DFT results

compound  space group  theory  bulk modulus B [GPa]
NaBeP  P4/nmm  PBEsol  53
BaPbTe2  No. 166  PBEsol  38